Calculated properties

compound & space group & system & functional & remark & result & experimental value \\
\hline
CoPSe & P213 & (001) surface, 11.0 Å film & PET-OMat-S (machine-learned potential) & - & surface energy 0.96 J/m2 & - \\
IrCo$_{2}$(001) slab & C2/m, No. 12 & 5.8 Å film & r²SCAN & - & net moment 1.48 μB/atom & - \\
Re$_{2}$STe$_{3}$ & P-1, No. 2 & - & rVV10 & without LO-TO splitting & top optical phonon 397 cm-1 & - \\
Zn$_{3}$Mo$_{2}$O$_{9}$ & P2$_{1}$/m, No. 11 & Fe$_{\mathrm{Mo}}$ center (site 2 of 2), 1 in 4 & PBEsol+SOC & - & net spin moment of the cell 1.999 μB; largest spin moment on one atom 1.238 μB; largest orbital moment on one atom, in size 0.026 μB & - \\
Hf$_{4}$IrAu(110) slab & P4/mmm, No. 123 & 9.1 Å film & HSE & - & density of states within about 0.2 eV of the Fermi level 0.563 states/eV per atom & - \\
MgZnO$_{2}$ & P6$_{3}$mc, No. 186 & v$_{\mathrm{O}}^{×}$ center (next to 1 Mg and 3 Zn), 32-atom cell & PBE0 & - & calculated widest gap near the Fermi level 3.193 eV; calculated gap between filled and empty levels 3.193 eV & Mg0.5Zn0.5O (alloy): band gap 4.5 eV (film, metastable solid solution) \\
VCr$_{2}$AlB$_{4}$ & Pmmm, No. 47 & Zr$_{\mathrm{V}}$ center, 1 in 4 & PET-OMAD-S (machine-learned potential) & - & substitution energy 0.64 eV & - \\
Pb$_{2}$RuBiO$_{6}$ & P2$_{1}$/c, No. 14 & - & LDA & not the ground state & density of states within about 0.4 eV of the Fermi level 0.466 states/eV per atom; spin polarisation near the Fermi level 1.88 %; largest spin moment on one atom 1.115 μB & - \\
Sc3RuCo2Sn3 & P-62m & - & HSE & - & net moment 0.19 μB/atom & - \\
SrAlSi2 & P-3m1 & - & WC & - & density of states within about 0.4 eV of the Fermi level 0.219 states/eV per atom & - \\
Mg3Cd3Zn2Se8 & P-4 & Sb substituting for Cd (site 2 of 2), 1 in 6 & HISS & - & calculated gap between filled and empty levels 0.000 eV & - \\
InGaSTe & P-3m1 & sheet, 1 layer & r2SCAN+rVV10 & doubtful: it includes the strain energy of another functional's geometry & energy of formation -0.41 eV/atom & - \\
Nb4InC2Bi & P-6m2 & (11-20) surface, 8.1 Å film & GGA-PBEsol & - & surface energy 2.09 J/m2 & - \\
La$_{5}$Pd$_{2}$Al & Fmmm, No. 69 & Ge$_{\mathrm{Al}}$ center, 1 in 4 & r²SCAN & - & lattice constant a 11.59 Å; lattice constant b 11.58 Å; lattice constant c 13.74 Å; mean distance from the doped site to its 10 nearest neighbours 3.382 Å; change in volume per atom -0.652 % & - \\
NbW4 & C2/m & (110) surface, 12.7 Å film & GGA-PBEsol & - & work function 4.52 eV & - \\
La$_{6}$CO$_{5}$ & C2/m, No. 12 & - & r2SCAN+D3(BJ)-ATM & - & volume 17.6 Å³/atom & - \\
Ca$_{3}$Cu$_{2}$Zn$_{2}$P$_{4}$ & P-3m1, No. 164 & Zn$_{\mathrm{P}}^{×}$ center (4-fold site), 44-atom cell, from the pure elements & r²SCAN & doubtful & defect formation energy 3.00 eV & - \\
LaPdAuAg(11-20) slab & R3m, No. 160 & 9.2 Å film & GGA-PBEsol & - & surface energy 1.11 J/m2 & - \\
AgBrCl & - & v$_{\mathrm{Cl}}^{×}$ center in a sheet, 36-atom cell, from the pure elements & PET-OMat-S (machine-learned potential) & - & defect formation energy 0.84 eV & - \\
CaAg$_{2}$In(110) slab & Fm-3m, No. 225 & 9.8 Å film & HSEsol & doubtful: it includes the strain energy of another functional's geometry & surface energy 0.77 J/m2 & - \\
Y$_{2}$IrNiB$_{2}$N$_{2}$ & P-4m2, No. 115 & - & GGA-PBEsol & - & density of states within about 0.4 eV of the Fermi level 0.281 states/eV per atom & - \\
Rb$_{2}$AuCl & R-3m, No. 166 & - & GGA-PBEsol & - & mean electron mass 0.42 m_e & - \\
Mg10NiRh7Bi2 & I4/mmm & close pair & GGA-PBEsol & - & density of states within about 0.4 eV of the Fermi level 0.524 states/eV per atom; interaction energy of the pair (negative for attraction) 0.039 eV & - \\
CaAgRhH$_{6}$ & F-43m, No. 216 & v$_{\mathrm{Ag}}^{×}$ center, 72-atom cell & r²SCAN & - & mean outward shift of the defect site's first shell of neighbours 0.006 Å; largest shift of a host atom 0.068 Å & - \\